Relaxed structures from a DFT study of these cases:
- tetrakis(ethylmethylamido)hafnium adsorbed on bare cubic TaN(100), distorted
- the reaction Hf(NEtMe)4 → Hf(NEtMe)3* + NEtMe* (Hf(NEtMe)4 = tetrakis(ethylmethylamido)hafnium) on bare cubic TaN(100), distorted
- the reaction Hf(NEtMe)4 → C12H31HfN4* + H* (by C-H scission, with the H going to the surface's N; Hf(NEtMe)4 = tetrakis(ethylmethylamido)hafnium) on bare cubic TaN(100), distorted
- the reaction Hf(NEtMe)4 → C12H31HfN4* + H* (by C-H scission, on the surface's metal atoms; Hf(NEtMe)4 = tetrakis(ethylmethylamido)hafnium) on bare cubic TaN(100), distorted

They can include metastable forms and reference structures, such as a clean host or a free molecule. Learned potentials proposed many of the starting structures, and made any amorphous part.

A slab (C12H32HfN52Ta48), relaxed in r2SCAN+rVV10 with the first 32 atoms held:
145
Lattice="12.4087 0 0 0 12.4087 0 0 0 27.5" pbc="T T F"
N 0 0 6
N 3.102 0 6
N 6.204 0 6
N 9.306 0 6
Ta 1.551 1.551 6
Ta 4.653 1.551 6
Ta 7.755 1.551 6
Ta 10.858 1.551 6
N 0 3.102 6
N 3.102 3.102 6
N 6.204 3.102 6
N 9.306 3.102 6
Ta 1.551 4.653 6
Ta 4.653 4.653 6
Ta 7.755 4.653 6
Ta 10.858 4.653 6
N 0 6.204 6
N 3.102 6.204 6
N 6.204 6.204 6
N 9.306 6.204 6
Ta 1.551 7.755 6
Ta 4.653 7.755 6
Ta 7.755 7.755 6
Ta 10.858 7.755 6
N 0 9.306 6
N 3.102 9.306 6
N 6.204 9.306 6
N 9.306 9.306 6
Ta 1.551 10.858 6
Ta 4.653 10.858 6
Ta 7.755 10.858 6
Ta 10.858 10.858 6
N 4.586 1.339 8.087
N 10.794 1.465 8.133
N 1.596 1.735 8.094
N 7.786 1.725 8.123
Ta 9.353 3.26 8.145
N 1.578 4.465 8.092
N 4.636 4.828 8.103
N 10.977 4.801 8.117
Ta 9.231 6.065 8.134
N 10.85 7.574 8.14
N 7.798 7.817 8.052
N 1.606 7.959 8.096
Ta 9.482 9.324 8.09
N 1.579 10.685 8.101
N 7.78 10.664 8.128
N 4.61 11.024 8.1
N 10.861 11.043 8.147
Ta 9.166 12.397 8.111
Ta 0.138 0.021 8.188
Ta 2.873 0.005 8.161
Ta 3.321 3.1 8.151
Ta 6.032 3.106 8.199
N 7.639 4.547 8.19
Ta 0.191 6.22 8.202
Ta 2.929 6.204 8.165
N 4.621 7.587 8.181
Ta 3.332 9.285 8.155
Ta 6.053 9.269 8.162
Ta 12.326 9.305 8.226
Ta 6.29 12.399 8.211
Ta 12.34 3.097 8.268
Ta 6.244 6.193 8.404
Ta 4.761 1.429 10.198
Ta 7.631 1.436 10.214
Ta 1.387 1.603 10.216
Ta 10.942 1.655 10.226
Ta 10.935 4.549 10.226
Ta 1.425 4.599 10.218
Ta 7.776 7.75 10.236
Ta 1.459 7.828 10.21
Ta 11.018 7.862 10.235
Ta 10.99 10.741 10.239
Ta 1.434 10.783 10.217
Ta 4.792 10.955 10.209
Ta 7.638 11.014 10.228
N 3.048 3 10.282
N 9.368 6.22 10.319
N 3.136 9.319 10.304
N 9.347 9.327 10.34
N 9.271 3.095 10.355
Ta 4.644 4.631 10.388
N 3.031 6.222 10.361
N 6.25 9.343 10.422
N 3.055 12.388 10.367
N 9.313 12.404 10.356
N 6.246 3.049 10.457
Ta 4.841 7.551 10.529
Ta 7.56 4.812 10.592
N 12.383 6.208 10.558
N 12.347 12.405 10.556
N 12.406 3.099 10.861
N 0.043 9.311 10.915
N 6.197 12.401 10.952
N 6.761 6.792 11.533
H 2.11 4.102 12.412
H 7.261 1.977 12.569
H 3.54 2.223 12.624
H 5.315 2.441 12.552
N 4.208 4.233 12.618
H 2.533 7.421 12.638
N 7.909 4.778 12.809
N 4.605 7.78 12.758
H 2.739 5.698 12.854
H 8.603 6.807 12.879
H 2.966 9.087 12.933
H 5.062 9.858 12.899
C 4.391 2.824 12.982
H 9.424 3.33 12.984
C 2.859 4.637 13.046
H 9.875 5.591 12.996
Hf 5.779 5.751 12.981
H 6.464 8.785 12.988
C 3.225 8.056 13.209
C 8.839 5.829 13.288
C 5.422 8.888 13.287
C 7.628 2.316 13.544
C 8.464 3.568 13.468
H 8.233 1.507 13.957
H 4.453 2.666 14.064
H 6.755 2.444 14.185
H 8.807 5.884 14.381
H 5.369 8.939 14.377
H 8.709 3.842 14.503
C 2.47 4.322 14.485
H 2.341 3.254 14.656
H 1.519 4.809 14.708
C 2.972 7.85 14.698
H 1.899 7.885 14.899
H 3.365 6.89 15.033
H 7.054 7.577 14.958
N 5.965 5.772 15.075
H 3.217 4.7 15.183
H 3.443 8.628 15.299
H 5.302 3.845 15.485
C 6.659 6.881 15.704
C 5.803 4.669 16.002
H 6.792 4.28 16.311
H 7.521 6.535 16.298
H 6.017 7.467 16.379
H 4.048 5.447 17.03
C 5.016 5.003 17.271
H 4.844 4.1 17.861
H 5.558 5.71 17.899

A slab (C12H32HfN52Ta48), relaxed in r2SCAN+rVV10 with the first 32 atoms held:
145
Lattice="12.4087 0 0 0 12.4087 0 0 0 27.5" pbc="T T F"
N 0 0 6
N 3.102 0 6
N 6.204 0 6
N 9.306 0 6
Ta 1.551 1.551 6
Ta 4.653 1.551 6
Ta 7.755 1.551 6
Ta 10.858 1.551 6
N 0 3.102 6
N 3.102 3.102 6
N 6.204 3.102 6
N 9.306 3.102 6
Ta 1.551 4.653 6
Ta 4.653 4.653 6
Ta 7.755 4.653 6
Ta 10.858 4.653 6
N 0 6.204 6
N 3.102 6.204 6
N 6.204 6.204 6
N 9.306 6.204 6
Ta 1.551 7.755 6
Ta 4.653 7.755 6
Ta 7.755 7.755 6
Ta 10.858 7.755 6
N 0 9.306 6
N 3.102 9.306 6
N 6.204 9.306 6
N 9.306 9.306 6
Ta 1.551 10.858 6
Ta 4.653 10.858 6
Ta 7.755 10.858 6
Ta 10.858 10.858 6
Ta 9.172 0.018 8.109
N 4.62 1.36 8.099
N 10.858 1.386 8.144
N 1.585 1.727 8.099
N 7.765 1.739 8.136
Ta 3.306 3.074 8.147
Ta 9.445 3.118 8.115
N 1.607 4.459 8.109
N 7.761 4.515 8.149
N 4.598 4.828 8.083
N 10.861 4.829 8.136
Ta 9.158 6.212 8.149
N 4.624 7.566 8.108
N 10.878 7.572 8.135
N 1.605 7.941 8.095
N 7.738 7.897 8.14
Ta 9.448 9.27 8.106
N 1.612 10.674 8.096
N 7.784 10.686 8.125
N 4.611 11.043 8.093
N 10.835 11.015 8.138
Ta 2.9 0.003 8.166
Ta 6.298 0.008 8.214
Ta 6.065 3.123 8.19
Ta 12.326 3.104 8.227
Ta 0.161 6.195 8.189
Ta 2.897 6.205 8.158
Ta 3.333 9.298 8.163
Ta 6.057 9.281 8.222
Ta 12.333 9.306 8.215
Ta 0.15 12.401 8.2
Ta 6.285 6.208 8.308
Ta 7.618 1.425 10.229
Ta 4.762 1.45 10.213
Ta 1.437 1.616 10.219
Ta 10.988 1.664 10.236
Ta 10.999 4.54 10.233
Ta 1.431 4.558 10.225
Ta 4.746 4.718 10.205
Ta 1.428 7.842 10.215
Ta 11.012 7.865 10.222
Ta 11.002 10.741 10.229
Ta 1.434 10.786 10.216
Ta 4.766 10.967 10.21
Ta 7.622 11.001 10.214
N 9.3 0.004 10.347
N 9.318 3.106 10.325
N 3.069 6.198 10.326
N 9.36 6.183 10.343
N 3.13 9.311 10.328
N 9.329 9.307 10.292
N 3.057 -0.001 10.399
N 3.145 3.103 10.352
Ta 7.656 4.743 10.415
Ta 4.771 7.684 10.387
Ta 7.697 7.675 10.371
N 6.218 3.078 10.477
N 6.243 9.357 10.508
N 12.398 6.197 10.554
N 12.372 12.406 10.553
N 0.028 3.093 10.927
N 0.035 9.316 10.94
N 6.187 0.004 10.955
N 6.046 6.069 11.167
H 9.082 10.592 12.565
H 9.237 2.299 12.745
N 7.667 4.597 12.72
H 9.754 4.789 12.744
H 9.801 6.694 12.674
N 4.588 7.74 12.696
N 8.104 7.938 12.669
H 10.169 8.429 12.706
H 3.72 5.801 12.843
H 6.771 9.55 12.779
H 4.934 9.809 12.752
H 6.786 2.646 12.941
H 2.548 7.109 12.857
H 3.251 9.351 12.869
H 5.653 3.97 13.01
Hf 6.55 6.562 13.094
C 9.484 7.651 13.075
C 3.557 6.824 13.205
C 4.258 9.083 13.218
C 6.674 3.676 13.299
C 8.972 4.357 13.382
C 7.618 9.179 13.351
C 8.622 10.314 13.518
C 9.341 2.903 13.65
H 8.093 11.189 13.9
H 10.386 2.853 13.963
H 9.6 7.631 14.167
H 9.423 10.07 14.216
H 9.017 4.904 14.339
H 3.54 6.804 14.297
H 8.732 2.455 14.436
H 6.725 3.681 14.391
H 7.251 8.925 14.361
C 4.309 9.261 14.733
H 4.276 10.327 14.97
H 4.52 4.865 15.064
N 6.168 6.134 15.085
H 3.456 8.794 15.228
H 5.216 8.836 15.168
H 8.029 7.078 15.399
C 5.216 5.294 15.791
C 7.217 6.609 15.968
H 5.744 4.439 16.25
H 7.674 5.785 16.54
H 3.885 6.863 16.491
H 6.873 7.362 16.692
C 4.421 6 16.887
H 3.694 5.313 17.324
H 5.069 6.349 17.692

A slab (C12H32HfN52Ta48), relaxed in r2SCAN+rVV10 with the first 32 atoms held:
145
Lattice="12.4087 0 0 0 12.4087 0 0 0 27.5" pbc="T T F"
N 0 0 6
N 3.102 0 6
N 6.204 0 6
N 9.306 0 6
Ta 1.551 1.551 6
Ta 4.653 1.551 6
Ta 7.755 1.551 6
Ta 10.858 1.551 6
N 0 3.102 6
N 3.102 3.102 6
N 6.204 3.102 6
N 9.306 3.102 6
Ta 1.551 4.653 6
Ta 4.653 4.653 6
Ta 7.755 4.653 6
Ta 10.858 4.653 6
N 0 6.204 6
N 3.102 6.204 6
N 6.204 6.204 6
N 9.306 6.204 6
Ta 1.551 7.755 6
Ta 4.653 7.755 6
Ta 7.755 7.755 6
Ta 10.858 7.755 6
N 0 9.306 6
N 3.102 9.306 6
N 6.204 9.306 6
N 9.306 9.306 6
Ta 1.551 10.858 6
Ta 4.653 10.858 6
Ta 7.755 10.858 6
Ta 10.858 10.858 6
Ta 9.126 0.01 8.097
N 4.605 1.371 8.099
N 10.806 1.41 8.138
N 1.627 1.726 8.104
N 7.763 1.755 8.133
Ta 9.422 3.2 8.129
N 1.624 4.487 8.11
N 7.74 4.567 8.074
N 10.894 4.848 8.139
N 4.635 4.878 8.094
N 4.667 7.542 8.064
N 10.889 7.559 8.118
N 7.76 7.827 8.077
N 1.529 7.971 8.09
Ta 9.441 9.22 8.138
N 1.563 10.657 8.109
N 7.769 10.66 8.125
N 4.603 11.004 8.111
N 10.8 11.024 8.115
Ta 0.132 0.003 8.203
Ta 6.292 0.001 8.21
Ta 3.322 3.124 8.151
Ta 6.063 3.14 8.197
Ta 12.342 3.1 8.203
Ta 0.167 6.212 8.192
Ta 2.913 6.247 8.15
Ta 3.285 9.265 8.157
Ta 6.048 9.273 8.174
Ta 2.901 12.392 8.158
Ta 12.242 9.29 8.26
Ta 6.343 6.199 8.374
Ta 9.203 6.194 8.449
Ta 4.757 1.442 10.215
Ta 7.617 1.416 10.234
Ta 1.44 1.628 10.225
Ta 10.992 1.651 10.237
Ta 1.462 4.524 10.22
Ta 11.047 4.475 10.245
Ta 4.707 4.612 10.198
Ta 1.517 7.742 10.18
Ta 4.703 7.754 10.189
Ta 10.954 10.763 10.204
Ta 1.495 10.883 10.194
Ta 4.769 11.005 10.216
Ta 7.627 11.006 10.211
N 9.292 0.002 10.348
N 9.321 3.057 10.346
N 9.279 9.351 10.348
N 3.063 0.02 10.432
N 3.147 3.068 10.41
Ta 7.749 4.659 10.39
N 0.009 6.17 10.44
N 3.064 6.163 10.395
Ta 7.641 7.732 10.374
Ta 10.995 7.866 10.385
N 3.148 9.339 10.377
N 6.182 9.371 10.414
N 6.228 3.062 10.484
N 12.368 -0.001 10.56
N 0.134 9.342 10.632
N 6.111 6.155 10.653
N 9.403 6.223 10.662
N 6.198 0.007 10.991
N 0.038 3.069 10.99
H 4.531 7.233 12.375
H 10.46 10.415 12.424
H 8.52 9.851 12.509
N 7.882 4.532 12.663
N 10.996 7.696 12.678
N 7.528 8.001 12.681
H 4.959 8.961 12.713
H 8.601 2.522 12.82
H 9.858 3.742 12.843
H 5.801 4.804 12.774
H 11.431 5.583 12.786
Hf 9.043 6.488 12.802
H 0.431 6.598 12.78
H 6.773 9.98 12.775
H 6.323 3.148 12.929
C 7.676 9.418 13.036
C 4.99 7.938 13.09
C 8.834 3.537 13.181
C 6.563 4.171 13.245
C 11.807 6.557 13.153
H 0.189 8.947 13.157
C 10.869 10.173 13.416
H 6.411 6.395 13.455
C 6.393 7.48 13.485
C 11.552 8.823 13.47
H 11.579 10.959 13.676
H 4.317 7.895 13.95
H 7.83 9.548 14.113
H 10.019 10.241 14.095
H 11.823 6.525 14.242
H 8.829 3.524 14.272
H 6.57 7.77 14.527
H 11.58 8.518 14.524
C 6.428 4.256 14.763
N 9.38 6.279 14.878
H 5.366 4.247 15.022
H 10.566 4.557 14.976
H 8.752 8.281 15.103
H 6.884 5.159 15.171
H 6.884 3.398 15.259
C 10.172 5.328 15.644
C 9.068 7.429 15.707
H 11.057 5.846 16.059
H 9.949 7.762 16.283
H 8.265 7.241 16.436
H 8.603 4.068 16.479
C 9.457 4.655 16.814
H 10.147 3.989 17.337
H 9.097 5.389 17.537

A slab (C12H32HfN52Ta48), relaxed in r2SCAN+rVV10 with the first 32 atoms held:
145
Lattice="12.4087 0 0 0 12.4087 0 0 0 27.5" pbc="T T F"
N 0 0 6
N 3.102 0 6
N 6.204 0 6
N 9.306 0 6
Ta 1.551 1.551 6
Ta 4.653 1.551 6
Ta 7.755 1.551 6
Ta 10.858 1.551 6
N 0 3.102 6
N 3.102 3.102 6
N 6.204 3.102 6
N 9.306 3.102 6
Ta 1.551 4.653 6
Ta 4.653 4.653 6
Ta 7.755 4.653 6
Ta 10.858 4.653 6
N 0 6.204 6
N 3.102 6.204 6
N 6.204 6.204 6
N 9.306 6.204 6
Ta 1.551 7.755 6
Ta 4.653 7.755 6
Ta 7.755 7.755 6
Ta 10.858 7.755 6
N 0 9.306 6
N 3.102 9.306 6
N 6.204 9.306 6
N 9.306 9.306 6
Ta 1.551 10.858 6
Ta 4.653 10.858 6
Ta 7.755 10.858 6
Ta 10.858 10.858 6
N 4.48 1.379 8.082
N 10.695 1.375 8.093
N 1.584 1.774 8.114
N 7.807 1.775 8.125
N 1.52 4.446 8.149
N 7.709 4.423 8.126
N 4.797 4.817 8.101
N 11.018 4.841 8.079
Ta 6.47 6.19 8.132
N 4.828 7.588 8.066
N 11.025 7.574 8.091
N 1.49 7.979 8.148
N 7.698 7.978 8.125
N 1.59 10.629 8.131
N 7.823 10.626 8.131
N 4.469 11.03 8.095
N 10.689 11.036 8.093
Ta 2.826 12.407 8.14
Ta 6.187 12.406 8.144
Ta 6.034 3.036 8.188
Ta 12.24 3.043 8.16
Ta 3.249 3.186 8.223
Ta 9.467 3.163 8.175
Ta 0.295 6.194 8.166
Ta 3.113 6.177 8.187
Ta 9.311 6.207 8.152
Ta 3.252 9.229 8.175
Ta 9.472 9.244 8.169
Ta 6.054 9.394 8.166
Ta 12.239 9.368 8.173
Ta 9.029 12.407 8.155
Ta 12.405 12.405 8.153
Ta 1.409 1.423 10.194
Ta 4.769 1.448 10.202
Ta 7.62 1.439 10.214
Ta 10.955 1.423 10.2
Ta 10.74 4.741 10.194
Ta 7.917 4.772 10.211
Ta 1.696 7.669 10.247
Ta 4.559 7.685 10.177
Ta 7.916 7.656 10.208
Ta 10.747 7.662 10.206
Ta 10.954 10.939 10.205
Ta 1.4 10.956 10.216
Ta 4.764 10.968 10.206
Ta 7.614 10.962 10.218
N 0 3.149 10.323
N 3.073 2.989 10.395
N 9.289 3.032 10.392
N 6.237 3.164 10.356
Ta 1.663 4.742 10.373
Ta 4.576 4.745 10.363
N 0.019 6.221 10.386
N 6.263 6.215 10.354
N 0.016 9.241 10.392
N 6.206 9.249 10.387
N 3.082 9.386 10.362
N 9.288 9.363 10.411
N 3.054 12.395 10.408
N 9.264 12.402 10.425
N 12.371 12.399 10.945
N 6.178 0 10.957
N 9.332 6.232 10.959
N 3.191 6.365 11.128
H 11.092 3.878 12.257
H 5.919 7.29 12.529
H 4.094 2.637 12.633
H 0.523 2.564 12.699
N 1.282 4.55 12.699
N 4.833 4.635 12.667
H 6.936 4.959 12.706
H 4.114 8.743 12.681
H 5.846 2.78 12.806
H 12.389 6.192 12.81
H 2.262 2.687 12.944
C 4.888 3.225 13.101
H 2.798 9.826 13.082
C 1.31 3.158 13.178
C 11.18 4.452 13.193
Hf 2.972 5.765 13.208
H 12.158 8.378 13.161
H 10.334 5.134 13.281
C 0.086 5.219 13.29
C 6.034 5.246 13.283
C 3.327 8.923 13.419
C 6.001 6.746 13.472
N 2.453 7.776 13.563
H 0.605 9.861 13.551
H 6.931 7.075 13.944
H 11.09 3.685 13.966
C 0.256 8.914 13.968
H 5.189 7.054 14.138
H 4.803 3.133 14.188
H 1.148 3.109 14.26
H 6.164 4.794 14.275
H 0.279 5.387 14.358
H 3.827 9.172 14.371
C 1.405 8.089 14.538
H 11.931 9.143 14.746
H 1.013 7.159 14.96
H 3.015 3.355 15.169
N 3.204 5.435 15.273
H 1.844 8.634 15.389
H 3.759 7.41 15.745
C 3.126 4.136 15.925
C 3.606 6.448 16.234
H 1.019 4.216 16.431
H 4.072 3.915 16.45
H 4.55 6.171 16.732
C 1.972 3.997 16.919
H 2.861 6.608 17.024
H 1.929 2.979 17.314
H 2.079 4.675 17.765

A slab (C12H32HfN52Ta48), relaxed in r2SCAN+rVV10 with the first 32 atoms held:
145
Lattice="12.4087 0 0 0 12.4087 0 0 0 27.5" pbc="T T F"
N 0 0 6
N 3.102 0 6
N 6.204 0 6
N 9.306 0 6
Ta 1.551 1.551 6
Ta 4.653 1.551 6
Ta 7.755 1.551 6
Ta 10.858 1.551 6
N 0 3.102 6
N 3.102 3.102 6
N 6.204 3.102 6
N 9.306 3.102 6
Ta 1.551 4.653 6
Ta 4.653 4.653 6
Ta 7.755 4.653 6
Ta 10.858 4.653 6
N 0 6.204 6
N 3.102 6.204 6
N 6.204 6.204 6
N 9.306 6.204 6
Ta 1.551 7.755 6
Ta 4.653 7.755 6
Ta 7.755 7.755 6
Ta 10.858 7.755 6
N 0 9.306 6
N 3.102 9.306 6
N 6.204 9.306 6
N 9.306 9.306 6
Ta 1.551 10.858 6
Ta 4.653 10.858 6
Ta 7.755 10.858 6
Ta 10.858 10.858 6
N 4.611 1.371 8.094
N 10.83 1.395 8.141
N 1.604 1.74 8.091
N 7.78 1.728 8.122
Ta 9.445 3.142 8.111
N 1.598 4.464 8.093
N 4.623 4.845 8.109
N 10.882 4.837 8.121
N 4.6 7.582 8.085
N 10.866 7.578 8.131
N 1.608 7.95 8.107
N 7.756 7.894 8.146
Ta 3.307 9.334 8.146
Ta 9.443 9.285 8.115
N 1.586 10.686 8.098
N 7.77 10.67 8.134
N 10.851 11.022 8.147
N 4.614 11.054 8.1
Ta 9.168 12.396 8.109
Ta 0.143 0.01 8.203
Ta 2.899 0.004 8.164
Ta 3.331 3.113 8.163
Ta 6.053 3.133 8.216
Ta 12.323 3.099 8.216
N 7.738 4.517 8.15
Ta 0.166 6.213 8.194
Ta 2.9 6.2 8.16
Ta 9.163 6.2 8.151
Ta 6.062 9.291 8.188
Ta 12.326 9.307 8.227
Ta 6.3 12.401 8.211
Ta 6.286 6.2 8.311
Ta 4.768 1.432 10.207
Ta 7.628 1.414 10.208
Ta 1.438 1.602 10.207
Ta 10.991 1.656 10.232
Ta 10.99 4.546 10.212
Ta 1.426 4.578 10.208
Ta 4.746 7.685 10.207
Ta 1.432 7.852 10.225
Ta 10.995 7.873 10.225
Ta 10.984 10.746 10.24
Ta 1.434 10.795 10.218
Ta 4.76 10.958 10.211
Ta 7.621 10.984 10.231
N 3.13 3.096 10.321
N 9.316 3.094 10.303
N 3.063 6.216 10.339
N 3.144 9.308 10.35
N 9.313 9.311 10.325
N 9.298 -0.001 10.351
Ta 4.762 4.733 10.392
Ta 7.688 4.731 10.377
N 9.357 6.219 10.359
Ta 7.655 7.664 10.405
N 3.056 12.406 10.404
N 6.225 3.059 10.484
N 12.398 6.217 10.542
N 6.219 9.33 10.466
N 12.367 0 10.562
N 0.047 3.081 10.897
N 0.025 9.316 10.925
N 6.187 12.402 10.952
N 6.068 6.348 11.17
H 10.736 5.391 12.365
H 7.039 2.401 12.601
H 5.109 2.669 12.745
N 7.952 4.303 12.745
N 4.605 4.696 12.684
N 7.683 7.835 12.731
H 8.808 2.362 12.769
H 2.564 2.784 12.755
H 9.753 7.509 12.791
H 9.287 9.192 12.84
H 10.656 3.656 12.863
H 2.547 5.289 12.874
H 3.703 6.603 12.916
H 5.722 8.637 12.904
H 6.989 9.85 12.94
C 7.89 2.878 13.081
Hf 6.541 5.842 13.101
C 10.462 4.687 13.163
C 3.552 5.563 13.232
C 9.024 8.201 13.235
C 6.741 8.827 13.266
C 4.559 3.381 13.367
C 9.018 4.898 13.589
C 3.179 2.8 13.656
H 8.858 5.981 13.667
H 3.293 1.772 14.006
H 11.142 4.918 13.987
H 7.782 2.736 14.165
H 5.102 3.438 14.326
H 3.547 5.537 14.325
H 2.643 3.357 14.426
H 6.723 8.811 14.357
H 8.906 4.5 14.605
C 9.206 8.23 14.753
H 4.73 7.857 14.987
H 10.272 8.293 14.983
N 6.018 6.226 15.068
H 8.795 7.344 15.244
H 8.727 9.102 15.2
H 6.951 4.366 15.431
C 5.136 7.169 15.733
C 6.465 5.185 15.976
H 4.269 6.631 16.157
H 5.622 4.733 16.523
H 6.671 8.503 16.501
H 7.192 5.537 16.722
C 5.787 7.971 16.858
H 5.082 8.704 17.255
H 6.094 7.329 17.684

A slab (C12H32HfN52Ta48), relaxed in r2SCAN+rVV10 with the first 32 atoms held:
145
Lattice="12.4087 0 0 0 12.4087 0 0 0 27.5" pbc="T T F"
N 0 0 6
N 3.102 0 6
N 6.204 0 6
N 9.306 0 6
Ta 1.551 1.551 6
Ta 4.653 1.551 6
Ta 7.755 1.551 6
Ta 10.858 1.551 6
N 0 3.102 6
N 3.102 3.102 6
N 6.204 3.102 6
N 9.306 3.102 6
Ta 1.551 4.653 6
Ta 4.653 4.653 6
Ta 7.755 4.653 6
Ta 10.858 4.653 6
N 0 6.204 6
N 3.102 6.204 6
N 6.204 6.204 6
N 9.306 6.204 6
Ta 1.551 7.755 6
Ta 4.653 7.755 6
Ta 7.755 7.755 6
Ta 10.858 7.755 6
N 0 9.306 6
N 3.102 9.306 6
N 6.204 9.306 6
N 9.306 9.306 6
Ta 1.551 10.858 6
Ta 4.653 10.858 6
Ta 7.755 10.858 6
Ta 10.858 10.858 6
N 4.621 1.341 8.09
N 10.828 1.404 8.139
N 1.579 1.734 8.092
N 7.787 1.727 8.128
Ta 3.304 3.062 8.149
Ta 9.43 3.161 8.123
N 1.601 4.459 8.111
N 4.602 4.813 8.085
N 10.893 4.841 8.124
Ta 9.163 6.167 8.149
N 4.625 7.561 8.107
N 10.861 7.579 8.123
N 1.614 7.947 8.093
N 7.764 7.876 8.148
Ta 9.457 9.298 8.102
N 1.61 10.686 8.099
N 7.765 10.665 8.126
N 4.622 11.038 8.099
N 10.852 11.027 8.143
Ta 9.165 12.394 8.112
Ta 0.142 0.006 8.2
Ta 2.901 0.012 8.164
Ta 6.058 3.101 8.19
Ta 12.32 3.107 8.231
N 7.723 4.501 8.158
Ta 0.167 6.205 8.192
Ta 2.901 6.203 8.155
Ta 3.337 9.297 8.161
Ta 6.064 9.265 8.242
Ta 12.336 9.313 8.21
Ta 6.308 12.404 8.213
Ta 6.285 6.2 8.313
Ta 7.623 1.431 10.221
Ta 4.748 1.468 10.2
Ta 1.443 1.597 10.212
Ta 10.981 1.651 10.231
Ta 10.978 4.54 10.218
Ta 1.433 4.569 10.223
Ta 4.753 4.722 10.209
Ta 1.425 7.845 10.213
Ta 11.011 7.863 10.208
Ta 11.005 10.743 10.233
Ta 1.431 10.781 10.218
Ta 4.758 10.951 10.211
Ta 7.64 10.981 10.214
N 9.303 0.003 10.346
N 9.306 3.091 10.335
N 3.062 6.195 10.324
N 9.361 6.192 10.349
N 3.127 9.308 10.331
N 9.323 9.311 10.288
N 3.14 3.108 10.354
Ta 7.665 4.763 10.419
Ta 4.76 7.668 10.391
Ta 7.682 7.689 10.377
N 3.057 12.399 10.398
N 6.225 3.086 10.46
N 6.23 9.349 10.533
N 12.395 6.199 10.55
N 12.371 12.405 10.561
N 6.158 0.02 10.899
N 0.037 3.084 10.88
N 0.029 9.314 10.946
N 6.052 6.072 11.173
H 9.968 6.978 12.55
H 7.272 11.04 12.509
H 10.547 4.759 12.555
H 9 10.527 12.613
N 4.557 7.673 12.703
N 8.106 7.97 12.7
H 10.084 8.746 12.686
H 5.901 3.316 12.787
N 7.594 4.598 12.818
H 3.752 5.708 12.823
H 2.537 6.975 12.835
H 4.846 9.749 12.778
H 7.429 2.463 12.939
H 3.178 9.25 12.888
H 9.945 3.139 12.98
C 9.533 7.86 13.023
Hf 6.554 6.548 13.111
C 8.03 10.522 13.114
C 6.891 3.38 13.238
C 3.55 6.722 13.191
C 4.188 9 13.24
C 10.063 4.16 13.343
H 6.481 9.091 13.435
C 7.571 9.111 13.488
C 8.733 4.779 13.741
H 8.907 5.848 13.912
H 8.127 11.147 14.005
H 9.692 7.785 14.109
H 10.761 4.161 14.183
H 6.781 3.361 14.327
H 3.528 6.688 14.282
H 7.844 8.945 14.538
H 8.444 4.384 14.723
C 4.227 9.164 14.758
H 4.587 4.677 14.909
H 4.117 10.222 15.006
N 6.118 6.074 15.084
H 3.411 8.631 15.246
H 5.161 8.801 15.192
H 7.872 7.149 15.559
C 5.204 5.125 15.695
H 5.776 4.295 16.146
C 7.048 6.619 16.054
H 3.724 6.557 16.402
H 7.513 5.827 16.664
H 6.588 7.339 16.746
C 4.296 5.707 16.778
H 3.593 4.947 17.127
H 4.87 6.045 17.642
